Within DFT-PBEsol, Al3BeIr4 (space group Im-3m) is found to have a net magnetic moment of 0.00 μB per atom. Within PBEsol, quasi-harmonic to first order, Ti2BC (space group R-3m) is found to have a mean linear thermal expansion at 300 K by PBEsol of 5.4 10⁻⁶/K, a mean linear thermal expansion from 300 to 1000 K by PBEsol of 7.1 10⁻⁶/K and a mean Grüneisen parameter at 300 K by PBEsol of 1.10. PdCa4N3 (space group Amm2) was studied in r2SCAN+rVV10, where its density equals 3.30 g/cm³, its cohesive energy equals 4.25 eV/atom and its states at Fermi level equals 0.153 per eV per atom. Be3CuMgLi (space group R3m) was studied in DFT-PBEsol, where its resistivity at 300 K equals 8.4 μΩ cm. InBaTl3I6 (space group I4mm) was studied in G0W0 with spin-orbit coupling, where its calculated band gap equals 2.73 eV. PaNaO3 (space group R3c) was studied in r2SCAN+rVV10 (remark: without LO-TO splitting), where its highest zone-center phonon frequency equals 791 cm⁻¹. Within DFT (r2SCAN), Na2RbBN2 (space group I4/mmm) is found to have an electronic permittivity of 3.13, a lowest optical vibration at Γ of 80 cm⁻¹, a highest vibration at Γ, with the longitudinal shift of 1748 cm⁻¹ and a mean frequency of the polar vibrations of 111 cm⁻¹. Within r2SCAN+rVV10, ScLu3S2Cl4 (space group P3m1) is found to have a volume of 21.8 Å³ per atom. Ag2BaGeSe4 (space group I222) was studied in r2SCAN with spin-orbit coupling, where its Rashba coefficient of the conduction edge in r2SCAN equals 0.06 eV Å, its share of the conduction edge's spins on one axis in r2SCAN equals 41 %, its overall share of the conduction edge's spins on one axis in r2SCAN equals 41 % and its valley splitting of the valence edge in r2SCAN equals 0.000 meV. Within hybrid DFT (HSE06), TiLi2Cs2O4 (space group P-1) is found to have an electronic permittivity of 2.98, a lowest optical vibration at Γ of 47 cm⁻¹ and a highest vibration at Γ, with the longitudinal shift of 811 cm⁻¹. Within DFT (r2SCAN), Sn3Sc5 (space group P63/mcm) (remark: the magnetic order is undecided) is found to have a net magnetic moment of 0.00 μB per atom. BiAu3K3Sb (space group R3m) was studied in r2SCAN+rVV10 with independent particles and r2SCAN+rVV10's gap, where its electronic permittivity by independent particles equals 12.40 and its spread of the onset of absorption between polarisations equals 0.57 eV. Within DFT (r2SCAN), Cr2NiSe2S2 (space group C2/m) is found to have a density of 5.19 g/cm³, an energy above competing phases of -3 meV/atom and a cohesive energy of 4.02 eV/atom. Within r2SCAN+rVV10, half-Heusler IrHfAs is found to have a net magnetic moment of 0.00 μB per atom. GaSbO4 (space group Cmmm) was studied in DFT (r2SCAN), where its hole mass in the heaviest direction equals 1.88 mₑ, its holes' distance to the next band at their edge equals 0.68 eV, its least vertical distance from the electrons' band to the next, near its edge equals 4.13 eV and its holes' least distance to the next band, among the states near their edge equals 0.60 eV. Within DFT (r2SCAN), DyZrB4 (space group P6/mmm) is found to have a formation energy of -0.87 eV per atom.